Computed values

Q: What does r²SCAN with semicore states give for an In atom (bonded to 5 O at 2.03 to 2.28 Å) in a-In–Ga–Zn–O with cation ratio In:Ga:Zn = 2:1:2 (pristine, quenched model 4) (remark: such values missed their lab check, which had only other elements; a learned potential made the glass)?
A: The quadrupole coupling C_Q of ¹¹⁵In is -396 MHz.

Q: What does B2GP-PLYP-D3(BJ)//ωB97X-D3(BJ) give for the gas-phase ion-pair formation e⁻ + AlHEt2 → AlHEt⁺ + C2H5⁻ + e⁻ (remark: not checked against measurements)?
A: The thermochemical threshold energy at 0 K is 9.98 eV.